{"formula": "Mo2WS3Te3", "case": "atomically thin sheet", "xc": "r2SCAN meta-GGA", "remark": "doubtful: it includes the strain energy of another functional's geometry", "enthalpy of mixing from the two-dimensional end members MoSTe and WSTe of the same structure type [meV atom⁻¹]": -2.626}